At the PBEsol level, Pb<sub>2</sub>SnTiS<sub>6</sub> in Amm2, orthorhombic (at 1 GPa) (remark: doubtful) shows a conduction-band effective mass of 0.77 mₑ.

According to vdW-DF-cx, InScO<sub>3</sub> in P3m1, trigonal (+2.4% biaxial strain in the (11-20) plane, other dimensions held) has a conduction-band effective mass of 0.31 mₑ.

According to LAK, BaCaHf<sub>2</sub>O<sub>6</sub> in P4/mmm, tetragonal has a conduction-band effective mass of 0.52 mₑ.

At the RPBE level, orthorhombic V<sub>2</sub>O<sub>5</sub> in Pmmn, orthorhombic shows a conduction-band effective mass of 2.73 mₑ.

According to PW91, Na<sub>4</sub>AgCl<sub>5</sub> in Immm, orthorhombic has a conduction-band effective mass of 0.43 mₑ.

According to GFN1-xTB (tight binding), SiGe in P3m1 (+0.75% shear strain between [1-100] and [0001]) (remark: doubtful) has a conduction-band effective mass of 0.33 mₑ.

At the r2SCAN+rVV10 level, WMoO<sub>6</sub> in Pmn2<sub>1</sub>, orthorhombic (-1% biaxial strain in the (010) plane) shows a conduction-band effective mass of 0.72 mₑ.

According to PBEsol, ScInN<sub>2</sub> in C2/m, monoclinic (+3% biaxial strain in the (001) plane, other dimensions held) has a conduction-band effective mass of 0.14 mₑ.

At the LDA level, ScLa<sub>2</sub>InO<sub>6</sub> in R3, rhombohedral shows a conduction-band effective mass of 0.71 mₑ.

At the LDA level, PbHg<sub>4</sub>Se<sub>5</sub> in Imm2, orthorhombic (remark: doubtful) shows a conduction-band effective mass of 0.29 mₑ.

As measured, CdS (wurtzite, P63mc) at ambient pressure has an electron mass of 0.208 m_e. At the r2SCAN level, hawleyite (CdS) (at 4 GPa) shows a conduction-band effective mass of 0.15 mₑ.

According to PBE, Hf<sub>2</sub>PdPtGeSi in Pmm2, orthorhombic has a conduction-band effective mass of 0.72 mₑ.

According to PBE+D3(BJ), LiAuClI in Pmm2 has a conduction-band effective mass of 0.28 mₑ.

According to TPSS, Ga<sub>5</sub>AlN<sub>6</sub> in R3, rhombohedral has a conduction-band effective mass of 0.18 mₑ.

At the LDA level, Sr<sub>2</sub>HfTiO<sub>6</sub> in P4/mmm, tetragonal (at 4 GPa) shows a conduction-band effective mass of 0.57 mₑ.

At the WC level, CdZn<sub>3</sub>S<sub>3</sub>Se in Pm, monoclinic shows a conduction-band effective mass of 0.13 mₑ.

At the LDA level, Mg<sub>3</sub>Zn<sub>2</sub>O<sub>5</sub> in R-3m, rhombohedral (at 4 GPa) shows a conduction-band effective mass of 0.32 mₑ.

At the PBEsol level, AlYO<sub>3</sub> in P3m1, trigonal (at 4.5 GPa) shows a conduction-band effective mass of 0.38 mₑ.

According to PBEsol, H<sub>4</sub>AsF in P6<sub>3</sub>mc, hexagonal (remark: doubtful) has a conduction-band effective mass of 0.58 mₑ.

According to LDA, IF3 in Cmc21 (remark: doubtful) has a conduction-band effective mass of 2.18 mₑ.

At the PBE level, In<sub>2</sub>Al<sub>3</sub>As<sub>5</sub> in R3m, rhombohedral (+1% biaxial strain in the (0001) plane) shows a conduction-band effective mass of 0.06 mₑ.

At the GLLB-SC level, Sn<sub>4</sub>S<sub>5</sub>Se<sub>3</sub> in P3m1, trigonal (+3% biaxial strain in the (0001) plane) shows a conduction-band effective mass of 0.37 mₑ.

At the PBE level, Mn<sub>2</sub>Ta<sub>2</sub>O<sub>7</sub> in Fd-3m, cubic (remark: not the ground state) shows a conduction-band effective mass of 0.41 mₑ.

At the PBEsol level, AlGa<sub>3</sub>N<sub>4</sub> in P3m1, trigonal shows a conduction-band effective mass of 0.20 mₑ.

At the PW91 level, YF<sub>3</sub> in Pm-3m, cubic shows a conduction-band effective mass of 0.66 mₑ.

According to PBE, MgZnSe<sub>2</sub> in P-4m2, tetragonal (+0.5% biaxial strain in the (100) plane) has a conduction-band effective mass of 0.14 mₑ.

According to PBEsol, zircon-type LuVO<sub>4</sub> has a conduction-band effective mass of 1.13 mₑ.

According to PBEsol, NaNbS<sub>2</sub> in P6<sub>3</sub>/mmc, hexagonal (-1.5% biaxial strain in the (10-10) plane) (remark: doubtful) has a conduction-band effective mass of 0.58 mₑ.

At the PBEsol+SOC level, GaAl<sub>3</sub>P<sub>2</sub>As<sub>2</sub> in Pm, monoclinic (+2.4% uniaxial strain along [001]) shows a conduction-band effective mass of 0.29 mₑ.

At the PBEsol level, TlRbAu<sub>2</sub>O<sub>4</sub> in Amm2, orthorhombic shows a conduction-band effective mass of 0.89 mₑ.

According to PBEsol+U, a two-dimensional (2D) nanosheet of CdH<sub>2</sub>O<sub>2</sub> has a conduction-band effective mass of 0.43 mₑ.

According to LDA, K4Ag2AsBi in Amm2 has a conduction-band effective mass of 0.22 mₑ.